rVV10 gives BiSbSe3 in P2/m, #10 a compression modulus of 39 GPa. PET-MAD-S 1.6 (machine-learned potential) gives ZnTl2MgF6 in Fm-3m, #225 a compression modulus of 78 GPa. PET-OMAD-S (machine-learned potential) predicts that AlGa3P3Sb in Amm2, #38 has a compression modulus of 69 GPa. PBEsol gives ZrHfMo in P3m1 a compression modulus of 139 GPa. MACE-MPA-0 (machine-learned potential) predicts that Ni3Mo3AlTi5 in Cmm2, #35 has a compression modulus of 146 GPa. optB88-vdW gives InNiGe in F-43m, #216 a compression modulus of 88 GPa. PBEsol predicts that Rh2TaZr in P4/mmm, #123 has a compression modulus of 190 GPa. r²SCAN gives 4H-SiC in P63mc (at 5 GPa) a compression modulus of 247 GPa. Measurements on SiC (4H, P63mc) at ambient pressure find a bulk modulus of 220 GPa (300 K). PET-OMat-S (machine-learned potential) gives Co5Si in Cmmm, #65 a compression modulus of 173 GPa. PBEsol gives ScGd3C in Pm-3m, #221 a compression modulus of 60 GPa. SevenNet-l3i5 (machine-learned potential) predicts that SnMgCl6 in R-3, #148 has a compression modulus of 26 GPa. PET-MAD-S 1.6 (machine-learned potential) predicts that Cu3Ta in Fm-3m, #225 has a compression modulus of 184 GPa. PBEsol gives ordered Hf0.25Zr0.75C in Pm-3m, #221 a compression modulus of 241 GPa. MACE-MPA-0 (machine-learned potential) gives AlCrMnW in F-43m, #216 a compression modulus of 209 GPa. PBEsol gives Zn4NiLu in P-6m2, #187 a compression modulus of 111 GPa. PET-OMat-S (machine-learned potential) predicts that WNbSiP in Imm2, #44 has a compression modulus of 189 GPa. HSE12s+SOC predicts that RbTlSe in R3m has a compression modulus of 15 GPa. PET-MAD-S 1.6 (machine-learned potential) gives Hf2CTe in R-3m, #166 a compression modulus of 138 GPa. PBEsol predicts that Al2Ga2AsSb3 in Pmm2 has a compression modulus of 56 GPa. PET-MAD-S 1.6 (machine-learned potential) gives ordered Mg0.8Hg0.2O in C2/m, #12 a compression modulus of 142 GPa. PBEsol predicts that SrGeBr6 in Fm-3m has a compression modulus of 20 GPa. r²SCAN predicts that GaNaSTe in Cc, #9 has a compression modulus of 29 GPa. PBEsol gives BaSrMg2 in P4/mmm a compression modulus of 19 GPa. PET-MAD-S 1.6 (machine-learned potential) predicts that AlCdCuS3 in Cm, #8 has a compression modulus of 72 GPa. SevenNet-l3i5 (machine-learned potential) gives GaCu2Mg in P4/mmm, #123 (remark: doubtful: it relaxed to a cell whose proportions differ from the given one's by over 8%) a compression modulus of 91 GPa. PBEsol predicts that Ga4PAs2Sb in P-4m2, #115 has a compression modulus of 67 GPa. r²SCAN gives Ag5LiSb2O8 in P-4, #81 a compression modulus of 69 GPa. PBEsol gives LiKS in P4/nmm, #129 a compression modulus of 31 GPa. HSE06 predicts that Cu2Ta2Si2AsP in P4mm, #99 has a compression modulus of 160 GPa. PBEsol predicts that CuZr2Y in P4mm, #99 has a compression modulus of 81 GPa. PET-OMat-S (machine-learned potential) gives CuAg2Co3 in C2/m, #12 a compression modulus of 128 GPa. BLYP gives Ta2BaO6 in P-31m, #162 a compression modulus of 94 GPa.